First-principles data

formula & symmetry & system & theory & remark & result \\
\hline
WMoSi4 & C2/m & (100) surface, 11.8 Å film & GGA-PBE & - & density of states within about 0.2 eV of the Fermi level 0.427 states/eV per atom \\
TaGe2Sb & No. 160 & (11-20) surface plane, 7.3 Å thick & GGA-PBE & - & work function 4.5 eV \\
NiAs-type NiTe & P63/mmc & - & WC & - & computed band gap 0.0 eV \\
cristobalite-type BAsO4 & - & neutral As vacancy, periodic cell with 30 atoms & GGA-PBEsol & - & computed widest gap near the Fermi level 2.207 eV; computed gap between filled and empty levels 0.000 eV \\
ordered Cd0.5Hg0.5S & No. 31 & - & HSE06@PBE & - & computed smallest direct gap 1.158 eV \\
AlB2N3 & No. 44 & (100) surface plane, 4.1 Å thick & LAK & - & electron affinity 3.9 eV \\
MgCuAl2 & Cmcm & (001) surface, 10.6 Å film & GGA-PBEsol & - & work function 4.2 eV \\
ordered W0.25Mo0.75Se2 & No. 187 & neutral Mo-on-Se antisite (site 1 of 4), 36-atom supercell, elemental reference states & rev-vdW-DF2 & - & formation energy 4.8 eV \\
In4Te2SeS & Pm & - & LDA & doubtful: it includes the strain energy of another functional's geometry & energy of mixing from In4Se3S and In4Te3S in the Pm structure -1.111 meV/atom \\
WMoN2 & Imm2 & (100) surface, 4.3 Å film & rev-vdW-DF2 & doubtful: it includes the strain energy of another functional's geometry & surface energy 2.4 J/m² \\
WMoS4 & Pmmn & Al substituting for Mo, 12.5% Al & B3LYP & - & net spin moment of the cell 1 μB; largest spin moment on one atom 0.447 μB \\
ordered Sn0.5Ge0.5O2 & - & (001) surface slab, ~8 Å thick ({101} of the parent tetragonal lattice), outermost O replaced by Se & GGA-PBE & - & ionization energy 5.3 eV \\
PdNiGeSi & No. 31 & - & GGA-PBE & doubtful: it includes the strain energy of another functional's geometry & formation energy -0.4 eV per atom \\
Ga2NP & No. 160 & (11-20) surface plane, 3.6 Å thick & GGA-PBE & - & electron affinity 3.4 eV \\
ordered Sb2Se0.5Te2.5 & No. 8 & atomically thin sheet, number of layers: 1 & PBE0@PBE & - & computed band gap 1.6 eV \\
tetragonal WSi2 & I4/mmm & neutral Si vacancy, 27-atom cell & GGA-PBEsol & - & density of states within about 0.4 eV of the Fermi level 0.336 states/eV per atom \\
Mg2SnSiN4 & No. 7 & - & MACE-MPA-0 (machine-learned potential) & - & formation energy -0.8 eV per atom \\
CO2 & No. 152 & B atom occupying a C lattice site, 1 out of 9 & GGA-PBEsol & - & net spin moment of the cell 0.985 μB; largest spin moment on one atom 0.104 μB \\
Sc2GaN3 & No. 139 & (001) surface plane, 6.6 Å thick & PW91 & doubtful: it includes the strain energy of another functional's geometry & surface energy 0.9 J/m² \\
TiZrSnSiO8 & No. 2 & - & GGA-PBEsol & - & hole mass (harmonic mean over directions) 1.836 m_e \\
KHg2 & No. 74 & (110) surface plane, 10.8 Å thick & r2SCAN+D3(BJ) & - & work function 2.7 eV \\
2H-MoS2 & - & neutral S vacancy, periodic cell with 24 atoms & non-SCC DFTB+LJ (tight binding) & - & computed widest gap near the Fermi level 0.569 eV; computed gap between filled and empty levels 0.569 eV \\
RuZnB4 & No. 25 & - & GGA-PBE & - & lattice constant a 2.847 Å; lattice constant b 4.772 Å; lattice constant c 4.071 Å \\
CoNiSi4 & No. 12 & - & GGA-PBEsol & - & density of states within about 0.4 eV of the Fermi level 0.202 states/eV per atom \\